Computed values

r²SCAN run on tetragonal Ir9 V1 W2 (space group #123), Ir-193 Moessbauer spectrometry finished: mean isomer shift δ with respect to metallic iridium = 0.47 mm/s